Simulation summary

The initial uptake of RuO4 after the inhibitor 1,3-dimethylimidazol-2-ylidene (100 Pa; a full layer wherever it stays) on clean Ru(0001) compared with amorphous SiO$_{2}$ with an OH density of 4.1 nm⁻² (precursor pressure at the surface 10 Pa) was studied in transition-state theory on r2SCAN+rVV10 (no better than guessing on published processes) (remark: this method missed its lab check on sticking probabilities; first steps on ideal surfaces, not a film's selectivity; one patch of a glass that a learned potential made; the slab has a lower form; this approach missed its lab check on selectivity; uptake on Ru(0001) may be too high; uptake on SiO2 may be too high), where its log10 of the uptake rate on Ru(0001) over that on SiO2 (150 °C) equals 9.4 and its log10 of the uptake rate on Ru(0001) over that on SiO2 (250 °C) equals 8.4.